Relaxed structures from a DFT study of the In vacancy at the P core of the perfect 60° dislocation in InP (F-43m)

They can include metastable forms and reference structures, such as a clean host or a free molecule. Learned potentials proposed many of the starting structures, and made any amorphous part.

The defect in the dipole's cell (In287P288, charge -2, net moment 1 μB), relaxed in r2SCAN:
575
Lattice="19.6787 -20.5315 -0.9592 23.5939 20.5315 0.4259 0 0 16.707" pbc="T T T"
P 25.745 -0.466 -0.32
P 23.917 -3.848 -0.035
In 19.017 -2.969 -0.035
In 26.33 -2.982 -0.036
P 21.7 -7.262 0.139
In 24.106 -6.41 0.11
P 16.669 -3.863 0.06
P 31.574 -3.548 0.093
P 21.58 -17.55 0.18
In 24.064 -16.708 0.15
P 24.17 -14.126 0.213
In 26.614 -13.277 0.232
P 26.649 -10.68 0.207
In 21.78 -9.827 0.205
In 29.073 -9.781 0.237
P 29.082 -7.169 0.156
In 16.878 -6.404 0.214
In 31.51 -6.198 0.202
In 16.825 -16.679 0.25
P 16.959 -14.123 0.322
In 19.357 -13.244 0.253
P 19.376 -10.685 0.259
In 14.612 -9.835 0.384
P 14.523 -7.305 0.393
In 11.941 -2.954 0.439
In 34.212 -2.867 0.393
P 12.236 -10.702 0.521
In 9.735 -6.401 0.547
P 9.603 -3.868 0.529
P 42.212 -0.468 0.545
P 35.054 -0.408 0.646
In 37.516 0.436 0.576
P 7.389 -7.32 0.733
In 5.336 -2.925 0.848
P 38.019 2.963 0.751
In 33.448 4.054 0.938
In 35.854 7.309 0.878
P 6.349 -0.591 1.012
P 33.443 6.564 0.995
In 1.419 0.437 1.05
P 31.084 3.205 1.126
In 31.02 10.697 1.087
In 9.909 0.548 1.222
P 9.401 3.022 1.201
In 28.662 7.359 1.191
P 28.619 9.882 1.203
In 11.915 3.799 1.331
P 11.823 6.391 1.292
P 26.314 6.417 1.313
In 14.24 7.282 1.345
P 21.483 9.815 1.343
P 14.223 9.883 1.273
In 16.66 10.706 1.331
In 23.881 10.687 1.302
P 23.939 13.241 1.328
P 16.726 13.284 1.324
In 26.333 14.137 1.268
In 26.455 3.869 1.377
P 19.125 6.402 1.402
In 21.527 7.255 1.382
In 19.172 14.111 1.357
P 19.404 16.67 1.414
P 26.533 16.676 1.354
In 21.865 17.557 1.416
P 16.876 2.978 1.488
P 24.107 2.96 1.492
In 19.277 3.837 1.504
P 14.931 -0.498 1.617
P 29.309 -0.414 1.724
In 17.282 0.428 1.702
In 24.511 0.424 1.735
P 22.143 -0.462 1.757
In 31.466 0.808 1.858
In 22.642 -2.989 2.028
P 20.256 -3.85 2.069
P 27.665 -3.794 2.088
In 15.439 -2.991 2.121
In 30.112 -2.876 2.119
P 25.364 -7.25 2.21
In 20.471 -6.403 2.22
In 27.783 -6.369 2.228
P 17.972 -17.566 2.323
In 20.402 -16.675 2.269
P 20.542 -14.111 2.331
In 22.967 -13.26 2.3
P 22.996 -10.686 2.293
P 30.275 -10.692 2.344
In 25.416 -9.829 2.287
P 18.088 -7.27 2.3
P 32.723 -7.139 2.314
In 15.807 -13.234 2.421
In 18.184 -9.82 2.351
In 35.197 -6.37 2.45
P 15.801 -10.692 2.459
In 13.313 -6.446 2.476
P 13.134 -3.921 2.469
P 35.394 -3.797 2.489
In 37.913 -2.977 2.545
In 11.015 -9.824 2.585
P 10.936 -7.298 2.607
In 41.078 0.432 2.635
P 38.625 -0.482 2.654
In 6.271 -6.422 2.841
In 8.737 -3.076 2.787
In 34.049 0.655 2.775
P 6.353 -3.894 2.944
In 36.948 3.913 2.854
P 37.015 6.445 2.944
In 5.119 0.363 3.026
P 34.559 3.144 3
P 2.567 -0.451 3.128
In 32.259 7.376 3.097
P 5.559 2.936 3.204
In 29.927 4.054 3.222
P 32.214 9.89 3.158
In 8.054 3.765 3.281
P 8.132 6.367 3.293
P 29.865 6.567 3.267
In 27.444 10.731 3.301
In 13.003 10.772 3.349
P 9.615 -0.687 3.397
In 10.576 7.223 3.374
In 25.119 7.277 3.404
P 17.863 9.824 3.426
P 25.067 9.828 3.385
In 20.283 10.675 3.432
P 20.359 13.24 3.441
P 27.47 13.266 3.351
In 22.777 14.118 3.424
In 25.447 17.592 3.45
P 13.159 2.871 3.453
P 27.651 3.009 3.472
In 15.574 3.798 3.547
P 15.464 6.39 3.453
P 22.738 6.397 3.474
In 17.884 7.247 3.481
P 23.017 16.672 3.491
In 13.591 0.281 3.617
P 20.521 2.97 3.612
In 22.9 3.841 3.569
P 18.535 -0.448 3.835
In 20.91 0.425 3.822
In 28.076 0.493 3.774
P 25.743 -0.463 3.858
P 23.915 -3.848 4.14
In 19.016 -2.975 4.136
In 26.328 -2.98 4.141
P 16.663 -3.868 4.228
In 24.036 -16.704 4.333
P 21.698 -7.265 4.315
P 29.079 -7.175 4.333
In 24.104 -6.41 4.286
P 31.572 -3.552 4.268
P 21.563 -17.545 4.356
In 16.833 -16.681 4.422
P 24.163 -14.124 4.39
In 26.605 -13.279 4.418
In 19.361 -13.249 4.427
P 19.377 -10.688 4.435
P 26.645 -10.683 4.385
In 21.781 -9.831 4.381
In 29.071 -9.787 4.419
In 16.876 -6.409 4.384
In 31.508 -6.202 4.379
P 16.962 -14.124 4.496
P 12.22 -10.676 4.649
In 14.607 -9.832 4.551
P 14.513 -7.298 4.552
In 12.056 -3.131 4.645
In 34.21 -2.868 4.568
P 11.47 -0.67 4.592
P 42.204 -0.469 4.714
In 37.524 0.434 4.747
In 9.798 -6.572 4.768
P 35.06 -0.41 4.818
P 7.396 -7.333 4.906
P 9.745 -4.079 4.87
P 38.027 2.961 4.924
In 35.85 7.331 5.032
In 5.361 -2.944 5.065
In 33.451 4.056 5.109
In 1.402 0.448 5.206
P 33.445 6.566 5.164
P 6.076 -0.457 5.257
P 31.086 3.208 5.298
In 31.01 10.685 5.262
In 8.578 0.429 5.421
P 9.243 2.925 5.418
In 28.66 7.356 5.367
P 14.206 9.842 5.45
P 28.612 9.879 5.379
In 11.816 3.631 5.515
P 11.782 6.277 5.47
P 26.312 6.417 5.489
In 14.194 7.226 5.523
P 21.483 9.815 5.519
In 16.642 10.684 5.508
In 23.882 10.692 5.478
P 23.942 13.248 5.506
P 16.719 13.267 5.499
In 19.166 14.104 5.53
In 26.335 14.152 5.452
P 26.539 16.698 5.537
In 26.454 3.869 5.554
P 19.119 6.396 5.579
In 21.522 7.253 5.558
P 19.404 16.665 5.587
In 21.867 17.554 5.58
P 16.863 2.966 5.669
P 24.107 2.959 5.67
In 19.268 3.83 5.68
P 14.917 -0.529 5.803
P 22.144 -0.463 5.948
P 29.311 -0.415 5.897
In 17.264 0.417 5.89
In 24.512 0.423 5.918
In 31.47 0.806 6.013
P 20.252 -3.851 6.246
In 22.639 -2.993 6.204
P 27.665 -3.795 6.263
In 15.479 -3.004 6.322
In 30.112 -2.876 6.294
P 25.362 -7.25 6.386
In 20.467 -6.405 6.396
In 27.781 -6.369 6.403
P 17.971 -17.565 6.503
In 20.401 -16.675 6.458
P 20.541 -14.111 6.512
In 22.967 -13.263 6.486
P 22.994 -10.688 6.472
P 30.273 -10.714 6.517
In 18.18 -9.82 6.525
In 25.413 -9.828 6.466
P 18.081 -7.269 6.476
P 32.72 -7.15 6.488
In 15.806 -13.233 6.593
P 15.794 -10.69 6.628
In 35.192 -6.377 6.623
In 13.349 -6.494 6.683
P 13.205 -3.977 6.718
P 35.39 -3.802 6.662
In 37.907 -2.978 6.715
In 11.04 -9.909 6.774
P 10.995 -7.4 6.825
P 38.624 -0.483 6.83
In 41.078 0.432 6.81
In 34.049 0.655 6.944
In 6.274 -6.452 7.014
In 8.755 -3.154 7.029
In 36.948 3.919 7.019
P 6.361 -3.92 7.14
P 37.01 6.454 7.102
P 34.56 3.144 7.171
P 2.466 -0.438 7.327
In 4.934 0.448 7.331
In 32.256 7.357 7.269
P 32.217 9.869 7.326
P 5.507 2.977 7.416
In 29.926 4.043 7.396
P 29.862 6.556 7.44
In 8.013 3.783 7.515
P 8.115 6.375 7.488
In 10.573 7.193 7.549
In 27.438 10.723 7.479
In 12.998 10.757 7.524
P 27.467 13.259 7.528
P 9.453 -0.719 7.573
P 13.131 2.846 7.635
P 27.649 3.003 7.646
P 15.447 6.375 7.63
P 22.733 6.391 7.649
In 25.114 7.272 7.579
P 17.854 9.813 7.602
P 25.061 9.823 7.561
In 20.274 10.668 7.606
P 20.35 13.234 7.617
In 22.766 14.114 7.599
In 25.424 17.585 7.631
In 15.546 3.784 7.722
In 22.895 3.836 7.745
In 17.869 7.235 7.656
P 22.998 16.669 7.667
In 13.512 0.26 7.769
P 20.513 2.965 7.787
In 28.08 0.489 7.949
P 18.512 -0.452 8.025
P 25.747 -0.467 8.036
In 20.892 0.421 8.005
P 23.913 -3.85 8.317
In 19.027 -2.975 8.324
In 26.327 -2.984 8.317
P 16.681 -3.868 8.435
P 31.574 -3.552 8.442
P 21.694 -7.265 8.491
P 29.081 -7.175 8.505
In 24.102 -6.413 8.463
P 21.557 -17.54 8.552
In 16.827 -16.679 8.599
In 24.033 -16.688 8.575
P 24.16 -14.112 8.585
In 26.605 -13.268 8.62
In 19.356 -13.246 8.607
P 19.37 -10.685 8.612
P 26.644 -10.674 8.564
In 21.777 -9.831 8.559
In 29.073 -9.787 8.59
In 16.885 -6.411 8.574
In 31.509 -6.202 8.551
P 16.955 -14.121 8.673
In 14.617 -9.853 8.74
In 34.213 -2.867 8.743
P 11.344 -0.642 8.72
P 12.239 -10.722 8.846
P 14.534 -7.324 8.762
In 12.036 -3.093 8.824
In 9.812 -6.653 8.947
P 42.176 -0.47 8.905
In 37.52 0.44 8.92
P 35.057 -0.407 8.992
P 7.4 -7.373 9.071
P 9.783 -4.167 9.063
P 38.018 2.97 9.097
In 35.859 7.293 9.215
In 5.335 -2.977 9.255
In 33.45 4.047 9.284
P 33.444 6.556 9.34
P 6.004 -0.488 9.434
In 1.359 0.46 9.431
In 31.011 10.648 9.432
P 31.086 3.2 9.474
In 28.656 7.339 9.54
P 9.219 2.87 9.613
P 14.2 9.833 9.626
P 28.608 9.86 9.551
In 26.322 14.135 9.628
In 8.499 0.367 9.687
In 11.787 3.6 9.707
In 26.452 3.861 9.728
P 11.771 6.258 9.651
P 26.307 6.407 9.663
In 14.182 7.213 9.704
In 21.514 7.245 9.733
P 21.475 9.807 9.694
In 16.636 10.677 9.684
In 23.873 10.682 9.654
P 23.929 13.238 9.68
P 16.712 13.261 9.674
In 19.156 14.098 9.705
P 26.516 16.682 9.711
P 16.847 2.96 9.84
P 24.104 2.953 9.844
P 19.111 6.386 9.751
P 19.385 16.66 9.761
In 21.84 17.552 9.754
In 19.254 3.819 9.854
P 14.83 -0.524 9.998
P 22.142 -0.467 10.12
P 29.312 -0.418 10.074
In 17.198 0.405 10.066
In 24.51 0.419 10.092
In 31.469 0.803 10.199
P 20.257 -3.852 10.432
P 27.666 -3.796 10.439
In 22.643 -2.995 10.385
In 15.457 -2.988 10.506
In 30.113 -2.879 10.469
In 20.387 -16.669 10.646
In 25.414 -9.826 10.646
P 25.363 -7.248 10.563
In 20.47 -6.406 10.577
In 27.783 -6.371 10.577
P 17.959 -17.564 10.682
P 20.537 -14.106 10.692
In 22.963 -13.255 10.677
P 22.992 -10.682 10.652
P 30.277 -10.697 10.689
In 18.179 -9.82 10.709
P 18.085 -7.269 10.666
P 32.722 -7.14 10.663
In 15.804 -13.238 10.777
P 15.797 -10.697 10.822
In 35.195 -6.371 10.8
P 35.39 -3.797 10.84
In 13.336 -6.479 10.862
P 13.185 -3.961 10.896
In 37.908 -2.976 10.897
In 11.046 -9.942 10.958
P 11.004 -7.44 11.015
P 38.61 -0.478 11.009
In 41.06 0.434 11.001
In 34.051 0.654 11.122
In 6.259 -6.511 11.173
In 8.757 -3.299 11.197
In 36.947 3.914 11.206
P 6.337 -3.996 11.302
P 37.01 6.447 11.299
P 34.558 3.144 11.352
In 32.255 7.346 11.447
P 2.468 -0.448 11.523
In 4.94 0.455 11.514
P 32.215 9.856 11.505
P 5.565 2.963 11.614
In 29.925 4.036 11.573
P 29.859 6.547 11.617
P 8.128 6.368 11.664
In 10.574 7.212 11.724
P 25.049 9.806 11.735
In 27.427 10.694 11.65
In 13.002 10.77 11.696
P 27.447 13.224 11.698
P 13.118 2.87 11.833
P 27.647 2.999 11.823
In 8.136 3.757 11.793
P 15.451 6.375 11.806
P 22.727 6.383 11.823
In 17.87 7.233 11.829
In 25.108 7.258 11.754
P 17.853 9.812 11.777
In 20.271 10.664 11.781
P 20.341 13.23 11.791
In 22.756 14.107 11.772
P 22.969 16.665 11.835
In 25.385 17.583 11.792
P 9.247 -0.851 11.904
In 15.534 3.779 11.896
In 22.892 3.828 11.918
In 13.382 0.276 11.969
P 20.51 2.962 11.958
In 28.08 0.487 12.126
P 18.503 -0.453 12.181
P 25.748 -0.469 12.211
In 20.884 0.418 12.171
P 23.918 -3.85 12.496
In 19.015 -2.973 12.5
In 26.331 -2.985 12.494
In 24.106 -6.411 12.641
P 16.665 -3.857 12.616
P 31.574 -3.549 12.621
P 21.555 -17.542 12.727
In 24.036 -16.709 12.738
P 26.647 -10.678 12.741
In 21.778 -9.826 12.738
P 21.699 -7.262 12.671
P 29.081 -7.17 12.682
In 31.51 -6.199 12.728
In 16.824 -16.681 12.783
P 24.169 -14.124 12.759
In 26.618 -13.275 12.789
In 19.354 -13.246 12.787
P 19.374 -10.685 12.791
In 29.073 -9.782 12.763
In 16.874 -6.399 12.754
P 16.956 -14.124 12.855
In 14.607 -9.839 12.922
P 14.521 -7.308 12.945
In 34.211 -2.867 12.922
P 11.191 -0.653 12.94
In 11.993 -3.078 12.997
P 12.229 -10.705 13.055
In 9.803 -6.707 13.129
P 42.18 -0.467 13.086
In 37.514 0.437 13.106
P 7.383 -7.391 13.249
P 9.791 -4.238 13.249
P 35.051 -0.407 13.174
P 38.017 2.964 13.281
In 5.186 -3.142 13.395
In 35.854 7.306 13.408
P 5.971 -0.708 13.544
In 33.449 4.051 13.466
P 33.442 6.56 13.524
In 1.366 0.455 13.623
In 31.002 10.635 13.61
P 9.391 2.711 13.745
P 31.085 3.202 13.655
In 28.652 7.331 13.718
P 28.599 9.85 13.729
P 11.823 6.348 13.821
P 26.303 6.402 13.841
P 14.221 9.875 13.8
In 23.862 10.659 13.83
In 26.285 14.073 13.799
P 8.161 -0.563 13.867
In 11.741 3.716 13.868
In 26.45 3.857 13.906
P 19.112 6.387 13.927
In 21.514 7.238 13.909
In 14.22 7.268 13.877
P 21.465 9.797 13.87
In 16.655 10.702 13.86
P 23.895 13.208 13.855
P 16.723 13.28 13.852
In 19.168 14.109 13.885
P 26.39 16.608 13.875
P 19.397 16.669 13.942
In 21.855 17.555 13.944
P 16.857 2.967 14.01
P 24.102 2.952 14.02
In 19.261 3.82 14.028
P 14.822 -0.494 14.163
In 17.196 0.408 14.217
P 22.142 -0.467 14.288
P 29.311 -0.416 14.254
In 24.51 0.418 14.265
In 31.464 0.809 14.399
P 20.256 -3.85 14.604
P 27.668 -3.795 14.618
In 22.641 -2.994 14.559
In 30.114 -2.877 14.649
P 25.365 -7.247 14.741
In 15.429 -2.964 14.679
In 20.391 -16.67 14.821
In 22.965 -13.255 14.839
P 22.996 -10.682 14.826
In 25.416 -9.824 14.819
P 18.088 -7.269 14.835
P 32.725 -7.132 14.842
In 20.47 -6.403 14.753
In 27.785 -6.369 14.756
P 17.963 -17.565 14.861
P 20.539 -14.107 14.867
P 30.278 -10.681 14.869
In 18.181 -9.819 14.883
In 15.804 -13.235 14.954
P 15.798 -10.694 14.994
In 13.316 -6.445 15.036
In 35.199 -6.366 14.978
P 35.394 -3.794 15.019
In 8.569 -2.936 15.049
P 13.157 -3.928 15.079
In 37.912 -2.976 15.077
In 11.033 -9.893 15.167
P 10.977 -7.384 15.241
P 38.614 -0.48 15.19
In 41.065 0.432 15.183
In 6.254 -6.498 15.35
In 34.05 0.656 15.306
In 36.946 3.914 15.386
P 6.296 -3.994 15.457
P 34.557 3.146 15.532
P 37.011 6.447 15.48
In 32.255 7.361 15.631
P 2.553 -0.459 15.663
In 5.108 0.362 15.744
P 5.597 2.924 15.745
In 8.152 3.722 15.69
P 32.211 9.874 15.692
In 29.925 4.045 15.754
P 8.143 6.347 15.835
P 29.86 6.557 15.798
In 27.428 10.696 15.831
In 10.576 7.234 15.876
In 25.11 7.26 15.934
P 25.05 9.807 15.914
In 13.006 10.78 15.872
P 27.445 13.224 15.873
P 13.179 2.945 15.979
P 27.648 3.004 16.002
P 15.479 6.414 15.981
P 22.729 6.386 16.002
In 17.896 7.258 16.008
P 17.867 9.832 15.955
In 20.285 10.677 15.962
P 20.353 13.241 15.972
In 22.768 14.114 15.958
P 22.993 16.669 16.025
In 25.416 17.588 16.003
P 20.513 2.966 16.137
In 15.587 3.826 16.072
In 22.894 3.832 16.097
In 13.552 0.381 16.219
P 11.273 -0.677 16.281
P 18.515 -0.449 16.34
In 20.892 0.421 16.34
In 28.077 0.49 16.305
